Within r2SCAN meta-GGA, Mg5In2Sn2 (C2/m) is found to have a shortest nearest-neighbor distance of 3.032 Å.

A (010) slab of CsSnFBr2 (P21/m) (13.1 Å film) was studied in r2SCAN meta-GGA (remark: doubtful: the cells may differ in a second way, such as a distortion that only some of them made, so their differences needn't come from the stated change), where its CBM depth below vacuum equals 2.2 eV.